Q: What does r²SCAN give for an In atom (bonded to 5 O and 1 H; to 5 O without the defect; 2.25 Å from the defect) at an O vacancy holding one H (charge +1; as H on metal; the missing O was bonded to 2 Ga and 1 Zn; nearest metals Zn at 2.0 Å, Ga at 2.5 Å, Ga at 3.3 Å, In at 3.6 Å and In at 3.7 Å) in low-density amorphous structure of InGaZnO4 at 4.75 grams per cubic centimetre (remark: not checked against measurements; a learned potential made the glass; includes a lasting rearrangement of the glass; without the cell's charged background, about 0.2 eV higher per unit of positive charge; with the core hole its sign may differ)?
A: The initial-state In 1s core-level binding energy shift relative to the In average in the defect-free film is 0.19 eV and the In 1s binding energy shift in the initial-state approximation, relative to the same atom without the defect is -0.53 eV.